crystal  symmetry  case  theory  remark  top optical phonon [cm-1]
SrInClBr2  P21/m  +2.4% biaxial strain in the (001) plane  r2SCAN  without LO-TO splitting  178